electron-impact fragmentation of Ga(OH)3 gas into the positive ion Ga(OH)2⁺ and the negative ion OH⁻ | CCSD(T)//ωB97X-D3(BJ) (remark: not checked against measurements) | thermochemical threshold Eth(0 K): 10.44 eV
dissociative electron attachment to gas-phase FeCl(CO)3 producing FeCl(CO)2⁻ and CO | ωB97M-V//ωB97X-D3(BJ) (remark: not checked against measurements; the double hybrid and the other functionals disagree; a ground state's spin is unsure; spin-contaminated) | thermochemical threshold Eth(0 K): -1.31 eV
gas-phase reaction e + TaHCl → TaCl + H⁺ + 2e | B2GP-PLYP-D3(BJ)//ωB97X-D3(BJ) (remark: not checked against measurements; includes a large, rough spin-orbit shift; a ground state's spin is unsure; spin-contaminated) | thermochemical threshold Eth(0 K): 16.41 eV
dissociative electron attachment to gas-phase TiBr2 yielding TiBr⁻ + Br | PBE0-D3(BJ)//ωB97X-D3(BJ) (remark: not checked against measurements) | thermochemical threshold Eth(0 K): 3.28 eV
EI fragmentation RuF2(CO)2 + e⁻ → [CO]⁺ + RuF2(CO) + 2e⁻ (gas phase) | CCSD(T)//ωB97X-D3(BJ) (remark: not checked against measurements; a ground state's spin is unsure) | thermochemical threshold Eth(0 K): 15.30 eV
process e⁻ + GeH3(SH) → GeH3 + SH⁻ (dissociative attachment, gas phase) | B2GP-PLYP-D3(BJ)//ωB97X-D3(BJ) (remark: not checked against measurements) | thermochemical threshold Eth(0 K): 1.10 eV
gas-phase dissociative ionization e⁻ + InMe2(NCO) → InMe2⁺ + NCO + 2 e⁻ | CCSD(T)//ωB97X-D3(BJ) (remark: not checked against measurements) | thermochemical threshold Eth(0 K): 10.10 eV
gas-phase reaction e + WSF2 → WSF + F⁺ + 2e | CCSD(T)//ωB97X-D3(BJ) (remark: not checked against measurements) | thermochemical threshold Eth(0 K): 23.38 eV
the gas-phase dissociative electron attachment e⁻ + MoOCl2 → MoOCl⁻ + Cl | r2SCAN-D4//ωB97X-D3(BJ) (remark: not checked against measurements; a ground state's spin is unsure) | thermochemical threshold Eth(0 K): 3.19 eV
the gas-phase ion-pair formation e⁻ + FeCpH(CO)2 → FeCpH(CO)⁻ + CO⁺ + e⁻ | B2GP-PLYP-D3(BJ)//ωB97X-D3(BJ) (remark: not checked against measurements; spin-contaminated) | thermochemical threshold Eth(0 K): 15.12 eV
gas-phase dissociative ionization e⁻ + GeMe3(NHMe) → GeMe2(NHMe)⁺ + CH3 + 2 e⁻ | B2GP-PLYP-D3(BJ)//ωB97X-D3(BJ) (remark: not checked against measurements) | thermochemical threshold Eth(0 K): 8.98 eV
electron-impact fragmentation of Al(O2CH)2 gas into the positive ion Al(O2CH)⁺ and the negative ion O2CH⁻ | r2SCAN-D4//ωB97X-D3(BJ) (remark: not checked against measurements) | thermochemical threshold Eth(0 K): 8.76 eV
gas-phase dissociative electron attachment e⁻ + n-C3F7OCF=CF2 → CF2CFOCF2CF2⁻ + CF3, parent molecule: perfluoro(propyl vinyl ether) | B2GP-PLYP-D3(BJ)//ωB97X-D3(BJ) (remark: not checked against measurements) | thermochemical threshold Eth(0 K): 1.84 eV
gas-phase dissociative electron attachment e⁻ + GaCl2(dmp) → GaCl2⁻ + dmp, dmp: 3-dimethylaminopropyl | PBE0-D3(BJ)//ωB97X-D3(BJ) (remark: not checked against measurements) | thermochemical threshold Eth(0 K): 1.05 eV
electron-impact fragmentation of TiO(OH) gas into the positive ion TiO⁺ and the negative ion OH⁻ | PBE0-D3(BJ)//ωB97X-D3(BJ) (remark: not checked against measurements) | thermochemical threshold Eth(0 K): 9.83 eV
dissociative electron attachment to gas-phase AlF yielding F⁻ and Al | B2GP-PLYP-D3(BJ)//ωB97X-D3(BJ) (remark: not checked against measurements) | thermochemical threshold Eth(0 K): 3.54 eV
gas-phase ion-pair formation e⁻ + In(CH2Ph)Cl2 → InCl2⁻ + CH2Ph⁺ + e⁻ | B2GP-PLYP-D3(BJ)//ωB97X-D3(BJ) (remark: not checked against measurements) | thermochemical threshold Eth(0 K): 5.97 eV
gas-phase reaction e + SnHBr → SnH + Br⁺ + 2e | r2SCAN-D4//ωB97X-D3(BJ) (remark: not checked against measurements) | thermochemical threshold Eth(0 K): 15.20 eV
gas-phase dissociative electron attachment e⁻ + SiMe2(OSiH3) → SiMe(OSiH3) + CH3⁻ | r2SCAN-D4//ωB97X-D3(BJ) (remark: not checked against measurements) | thermochemical threshold Eth(0 K): 2.56 eV
the gas-phase dissociative ionization e⁻ + Ni(CO)2(py) → Ni(CO)2 + pyridine⁺ + 2 e⁻, py: pyridine | ωB97M-V//ωB97X-D3(BJ) (remark: not checked against measurements) | thermochemical threshold Eth(0 K): 10.12 eV
the gas-phase dissociative ionization e⁻ + SiMe3I → SiMe2I⁺ + CH3 + 2 e⁻ | ωB97M-V//ωB97X-D3(BJ) (remark: not checked against measurements) | thermochemical threshold Eth(0 K): 10.48 eV
the gas-phase ion-pair formation e⁻ + Zr(MeCp)2Me → Zr(MeCp)Me⁺ + MeCp⁻ + e⁻ | PBE0-D3(BJ)//ωB97X-D3(BJ) (remark: not checked against measurements) | thermochemical threshold Eth(0 K): 8.63 eV
gas-phase EI fragmentation PF2Cl + e⁻ → [PFCl]⁺ + F + 2e⁻ | CCSD(T)//ωB97X-D3(BJ) (remark: not checked against measurements) | thermochemical threshold Eth(0 K): 13.99 eV
gas-phase dissociative electron attachment e⁻ + i-C3F7I → i-C3F7⁻ + I, parent molecule: heptafluoro-2-iodopropane | B2GP-PLYP-D3(BJ)//ωB97X-D3(BJ) (remark: not checked against measurements) | thermochemical threshold Eth(0 K): -0.42 eV
the gas-phase dissociative electron attachment e⁻ + NiOF → NiF + O⁻ | CCSD(T)//ωB97X-D3(BJ) (remark: not checked against measurements; some of this molecule's thresholds have a large triples correction) | thermochemical threshold Eth(0 K): 2.77 eV
electron-impact fragmentation of Si(NCO)2 gas into the positive ion Si(NCO)⁺ and the negative ion NCO⁻ | PBE0-D3(BJ)//ωB97X-D3(BJ) (remark: not checked against measurements) | thermochemical threshold Eth(0 K): 8.31 eV
gas-phase dissociative electron attachment e⁻ + ZrCp2Cl2 → ZrCp2Cl + Cl⁻ | ωB97M-V//ωB97X-D3(BJ) (remark: not checked against measurements) | thermochemical threshold Eth(0 K): 0.78 eV
gas-phase dissociative electron attachment e⁻ + CF3C≡CF → CF3CC⁻ + F, parent molecule: tetrafluoropropyne | PBE0-D3(BJ)//ωB97X-D3(BJ) (remark: not checked against measurements) | thermochemical threshold Eth(0 K): 1.78 eV
gas-phase ion-pair formation e⁻ + Nb(NtBu)F3 → NbF3⁻ + NtBu⁺ (rearranged) + e⁻ | B2GP-PLYP-D3(BJ)//ωB97X-D3(BJ) (remark: not checked against measurements; a ground state's spin is unsure) | thermochemical threshold Eth(0 K): 10.96 eV
gas-phase dissociative ionization e⁻ + SnMe2Br → SnMe2⁺ + Br + 2 e⁻ | r2SCAN-D4//ωB97X-D3(BJ) (remark: not checked against measurements) | thermochemical threshold Eth(0 K): 10.23 eV
EI fragmentation YI2(OH) + e⁻ → [OH]⁺ + YI2 + 2e⁻ (gas phase) | CCSD(T)//ωB97X-D3(BJ) (remark: not checked against measurements) | thermochemical threshold Eth(0 K): 18.62 eV
formation of the CFClBr⁺/Br⁻ ion pair in electron collisions with free CFClBr2 molecules | PBE0-D3(BJ)//ωB97X-D3(BJ) (remark: not checked against measurements) | thermochemical threshold Eth(0 K): 7.29 eV